crystal, space group, case, measured, method, remark, result
MgCd₄Hg₃S₈, "P3m1, trigonal", -, -, HISS, -, theoretical largest gap near EF 1.766 eV; theoretical E_LUMO − E_HOMO 1.766 eV
chalcopyrite silver selenogallate, "I4̄2d, tetragonal", "palladium substitutional on silver, 1 of 10 replaced", "undoped AgGaSe2 (chalcopyrite, I-42d): band gap = 1.8 eV (298 K, direct)", DFT-HSE06, -, theoretical largest gap near EF 1.308 eV; theoretical E_LUMO − E_HOMO 1.308 eV; cell spin magnetic moment 1 μ_B; highest spin magnetic moment among all atomic sites 0.629 μ_B
calcium titanium trioxide, "R3̄, rhombohedral", -, "CaTiO3 (Pnma): band gap = 3.4 eV (ceramic, approximate)", DFT-HSE06, -, theoretical largest gap near EF 5.476 eV; theoretical E_LUMO − E_HOMO 5.476 eV
InGa₂Al₂N₅, "Imm2, orthorhombic", -, -, HISS, -, theoretical largest gap near EF 3.865 eV; theoretical E_LUMO − E_HOMO 3.865 eV
BaMg₂Sb₂, "C2/c, monoclinic", "neutral native antimony interstitial, 40-atom simulation cell", -, DFT (LDA), -, theoretical largest gap near EF 0.795 eV; theoretical E_LUMO − E_HOMO 0.000 eV
Cs₂CaCd₂O₄, "C2/m, monoclinic", "neutral native cadmium interstitial, 27-atom simulation cell", -, DD-RSH-CAM, -, theoretical largest gap near EF 3.079 eV; theoretical E_LUMO − E_HOMO 3.079 eV
CaLaFeSnO₆, "Pc, monoclinic", -, -, DFT-r2SCAN, not the ground state, theoretical largest gap near EF 1.488 eV; theoretical E_LUMO − E_HOMO 1.488 eV
BiCrF6, R-3, "neutral F vacancy, 32-atom cell", -, DFT-r2SCAN, -, theoretical largest gap near EF 1.018 eV; theoretical E_LUMO − E_HOMO 1.018 eV